| Compound | Space group | Case | Theory | Specific surface energy [J m⁻²] |
|---|---|---|---|---|
| aluminium sulfide (Al2S3) | C2/m | (100) surface plane, t_film = 14.9 Å | GGA-PBEsol | 0.27 |
| AuSrP (010) | Cmc2_1 | t_film = 11.5 Å | r²SCAN | 0.79 |
| PdLiKCl6 (11-20) | P312 | t_film = 6.3 Å | HSE | 0.12 |
| SnCo3Ta2 (10-10) | P6_3/mmc | t_film = 4.3 Å | GGA-PBEsol | 3.03 |